- MgO in Fm-3m, Zn on Mg's site, charge +1, spin 1/2, about D2h symmetry, nucleus: Mg with 6 O at 2.07 to 2.13 Å, 2.13 Å from the atom with the most spin, mean of 4 alike: DD-PBE0 on HSE06 geometries (remark: the sign means little, as η is near 1) ²⁵Mg NQCC 1.16 MHz